Calculations on the splitting of the silicon–oxygen bond in Si(OH)₃-OH by the joint action of HF and the H₃O⁺ cation in water (associative mechanism, 3 additional explicit waters, preformed etchant complex at 1 mol/L) with r²SCAN-D4/SMD//B3LYP-D4 (remark: this method missed its lab check; the change with temperature is unreliable) yield a log10 k (Eyring, per bond, k in s⁻¹, 80 °C, 1 M preassociated etchant) of 3.3.
With PBE0-D3(BJ)/SMD//B3LYP-D4, we obtain for the aqueous cleavage of the B-O bond of [B(OH)2(OOH)-OH]⁻ by H2O2 (keeping its O-O bond) (3 further explicit waters, etchant at 1 mol/L, dissociative path) (remark: this method missed its lab check; the change with temperature is unreliable) a base-10 logarithm of the per-bond Eyring rate in s⁻¹ at 80 °C and an etchant concentration of 1 mol L⁻¹ of 2.5.
With LC-ωPBE-D3(BJ)/SMD//B3LYP-D4, we obtain for the aqueous cleavage of the B-O bond of [B(OH)3-OSiH3]⁻ (a cluster model of borosilicate glass) by acid hydrolysis with H3O⁺ (3 further explicit waters, etchant at 1 mol/L, dissociative path) (remark: this method missed its lab check; the change with temperature is unreliable) a base-10 logarithm of the per-bond Eyring rate in s⁻¹ at 80 °C and an etchant concentration of 1 mol L⁻¹ of 8.0 and a base-10 logarithm of the per-bond Eyring rate in s⁻¹ at 160 °C and an etchant concentration of 1 mol L⁻¹ of 8.6.
With PBE0-D3(BJ)/SMD//B3LYP-D4, we obtain for the oxidative attack of HOCl on the Ge–Si bond of the GeH₂(SiH₃)–SiH₃ cluster model of SiGe in water (microsolvated by 3 additional waters, 1 mol/L etchant, concerted oxidation) (remark: this method missed its lab check; the change with temperature is unreliable; ωB97M-V's barriers for Ge and SiGe are far above those from measured etch rates) a base-10 logarithm of the per-bond Eyring rate in s⁻¹ at 80 °C and an etchant concentration of 1 mol L⁻¹ of -1.4.
Calculations on the wet-etch step in which aqueous OH⁻ breaks the Si-O bond of SiH₂(OH)-OSiH₃ (a cluster representing HSQ) (associative attack at 1 molar etchant, with 3 more water molecules included explicitly) with DLPNO-CCSD(T)/CBS//B3LYP-D4 plus ωB97M-V/SMD solvation (remark: this method missed its lab check; the change with temperature is unreliable) yield a base-10 logarithm of the per-bond Eyring rate in s⁻¹ at 80 °C and an etchant concentration of 1 mol L⁻¹ of 4.5.
With PBE0-D3(BJ)/SMD//B3LYP-D4, we obtain for the aqueous cleavage of the Si-N bond of Si(NH2)3-NH2 (a cluster model of silicon nitride) by NH2OH (by its O) (associative attack at 1 molar etchant, with 3 more water molecules included explicitly) (remark: this method missed its lab check; the change with temperature is unreliable; ωB97M-V's Si-N barriers are far below those from measured etch rates) a base-10 logarithm of the per-bond Eyring rate in s⁻¹ at 80 °C and an etchant concentration of 1 mol L⁻¹ of 2.5.
Calculations on the aqueous cleavage of the Si-O bond of Si(OSi(OH)3)F2-OSi(OH)3 (a cluster model of SiO2) by F⁻ (3 further explicit waters, etchant at 1 mol/L, associative path) with ωB97M-V/C-PCM//B3LYP-D4 (remark: this method missed its lab check; the change with temperature is unreliable) yield a base-10 logarithm of the per-bond Eyring rate in s⁻¹ at 80 °C and an etchant concentration of 1 mol L⁻¹ of 4.3.
Calculations on Si–O bond cleavage by aqueous HF₂⁻ in the low-k organosilicate cluster model Si(OSiH₃)₂(CH₃)-OSiH₃ (associative attack at 1 molar etchant, with 3 more water molecules included explicitly) with r²SCAN-D4/SMD//B3LYP-D4 (remark: this method missed its lab check; the change with temperature is unreliable) yield a base-10 logarithm of the per-bond Eyring rate in s⁻¹ at 80 °C and an etchant concentration of 1 mol L⁻¹ of 2.2.
With PBE0-D3(BJ)/SMD//B3LYP-D4, we obtain for the aqueous cleavage of the Si-Si bond of SiH(SiH3)2-SiH3 (a cluster model of silicon) by acid hydrolysis with H3O⁺ (3 further explicit waters, etchant at 1 mol/L, direct path with no adduct) (remark: this method missed its lab check; the change with temperature is unreliable; probably too high, as the hydronium must stay beside the bond) a base-10 logarithm of the per-bond Eyring rate in s⁻¹ at 80 °C and an etchant concentration of 1 mol L⁻¹ of -16.5 and a base-10 logarithm of the per-bond Eyring rate in s⁻¹ at 160 °C and an etchant concentration of 1 mol L⁻¹ of -12.9.
With PBE0-D3(BJ)/SMD//B3LYP-D4, we obtain for the oxidative attack of H₂O₂ on the Si–Sn bond of the SiF₃–SnH₃ cluster model of SiGeSn in water (with 3 extra water molecules treated explicitly, 1 mol L⁻¹ etchant, oxidation via a multistep mechanism) (remark: this method missed its lab check; the change with temperature is unreliable) a base-10 logarithm of the per-bond Eyring rate in s⁻¹ at 80 °C and an etchant concentration of 1 mol L⁻¹ of 1.1.
Calculations on the cleavage of the Ti–O bond by H₂SO₄ in water for the Ti(OH)₃-OTi(OH)₃ cluster model of TiO₂ (3 more waters included explicitly, 1 mol dm⁻³ etchant with its components already associated, metal first takes up the new ligand) with PBE0-D3(BJ)/SMD//B3LYP-D4 (remark: this method missed its lab check; the change with temperature is unreliable; a lower path may exist; the metal has fewer neighbors than in many solids, so may react far more easily than its film; the metal may hold too few waters; ωB97M-V's barriers on metals are below measured ones; forms with a further bridge, which can be much lower, were left out) yield a log10 k (Eyring, per bond, k in s⁻¹, 80 °C, 1 M preassociated etchant) of 7.0 and a log10 k (Eyring, per bond, k in s⁻¹, 160 °C, 1 M preassociated etchant) of 6.9.
Calculations on the aqueous Si(SiH₃)₃–Cl + F⁻ reaction (Si–Cl scission, cluster model of Si after halogen etching) (associative attack at 1 molar etchant, with 4 more water molecules included explicitly) with LC-ωPBE-D3(BJ)/SMD//B3LYP-D4 (remark: this method missed its lab check; the change with temperature is unreliable; rough, as its top isn't a saddle) yield a base-10 logarithm of the per-bond Eyring rate in s⁻¹ at 80 °C and an etchant concentration of 1 mol L⁻¹ of 6.3.
With PBE0-D3(BJ)/SMD//B3LYP-D4, we obtain for the aqueous cleavage of the Si-O bond of Si(NHSiH3)2(OH)-OSiH3 (a cluster model of silicon oxynitride) by water (helped by H3PO4) (3 further explicit waters, etchant at 1 mol/L, associative path) (remark: this method missed its lab check; the change with temperature is unreliable) a base-10 logarithm of the per-bond Eyring rate in s⁻¹ at 80 °C and an etchant concentration of 1 mol L⁻¹ of 1.2 and a base-10 logarithm of the per-bond Eyring rate in s⁻¹ at 160 °C and an etchant concentration of 1 mol L⁻¹ of 1.3.
With r²SCAN-D4/SMD//B3LYP-D4, we obtain for wet-chemical Si-H bond oxidation by aqueous H₂SO₅ in a SiH(SiH₃)₂-H cluster representing silicon (1 mol dm⁻³ preassociated etchant, 3 further water molecules treated explicitly, oxidation in one elementary step) (remark: this method missed its lab check; the change with temperature is unreliable; B3LYP-D4 and ωB97M-V disagree, so the saddle may be misplaced) a log10 k (Eyring, per bond, k in s⁻¹, 80 °C, 1 M preassociated etchant) of -0.4 and a log10 k (Eyring, per bond, k in s⁻¹, 130 °C, 1 M preassociated etchant) of 0.3.
With ωB97M-V/C-PCM//B3LYP-D4, we obtain for the aqueous cleavage of the Si-O bond of Si(OSiH3)F2-OSiH3 (a cluster model of SiO2) by water (helped by HF) (3 further explicit waters, etchant at 1 mol/L, associative path) (remark: this method missed its lab check; the change with temperature is unreliable) a base-10 logarithm of the per-bond Eyring rate in s⁻¹ at 80 °C and an etchant concentration of 1 mol L⁻¹ of 0.0.
With ωB97M-V/C-PCM//B3LYP-D4, we obtain for the aqueous cleavage of the Si-O bond of Si(OH)2-O in the ring Si(OH)2O(SiH2O)4 (a cluster model of SiO2) by F⁻ (associative attack at 1 molar etchant, with 3 more water molecules included explicitly) (remark: this method missed its lab check; the change with temperature is unreliable) a base-10 logarithm of the per-bond Eyring rate in s⁻¹ at 80 °C and an etchant concentration of 1 mol L⁻¹ of 4.0.